Q: What does PET-OMat-S (machine-learned potential) give for a neutral vacancy on the Al sublattice in rhombohedral AlC2O6Rb (R-3, no. 148) (relative to the pure elements, supercell of 40 atoms)?
A: The energy of formation is 11.25 eV.

Task: estimate the rev-vdW-DF2 result for In incorporated on the Zn sublattice (site 2 of 3) in zinc silicate-V (on 1 of 8 sublattice sites) (remark: doubtful: it includes the strain energy of another functional's geometry).
Answer: ΔE_sub 1.82 eV

Task: estimate the HSE06 hybrid DFT result for orthorhombic Al2BaSe2Te2 (Cccm, no. 66).
Answer: calculated largest gap near E_F 2.911 eV and calculated energy gap between occupied and unoccupied states 2.911 eV

Q: What does DFT (PBEsol) give for CdZn2STe2 (Imm2)?
A: The bulk modulus K is 54 GPa.

Task: estimate the GW (G0W0 from HSE06) result for a neutral Cs-on-K antisite in cubic Cs2F6KRh (Fm-3m, no. 225) (40-atom supercell).
Answer: calculated largest gap near E_F 6.783 eV and calculated energy gap between occupied and unoccupied states 6.783 eV

Task: estimate the r2SCAN+rVV10 result for a neutral Al-on-Ti antisite (next to 3 Al, 3 Cu and 6 Ti) in Ti2CuAl3 (P3m1) (24-atom cell, from the pure elements) (remark: doubtful: it includes the strain energy of another functional's geometry).
Answer: energy of formation -0.42 eV

Q: What does HSE06 hybrid DFT give for Ca incorporated on the Sc sublattice in tetragonal As5ScY4 (I4/m, no. 87) (on 1 of 4 sublattice sites)?
A: The ΔE_sub is 0.94 eV.

Q: What does PET-OMat-S (machine-learned potential) give for orthorhombic ordered Mg0.125Hg0.125Zn0.75S0.5Se0.5 (Fmm2, no. 42)?
A: The G_H is 25.60 GPa, the Young's modulus (Voigt–Reuss–Hill average) is 66.92 GPa, the highest zone-center phonon frequency of the computed cell is 345.5 1/cm, the mixing energy relative to HgZn3S2Se2 and MgZn3S2Se2 in the Pmm2 structure is -0.586 meV/atom, the Poisson's ratio ν_H in the Hill approximation is 0.307 and the longitudinal wave velocity of the polycrystalline aggregate is 4.382 km/s.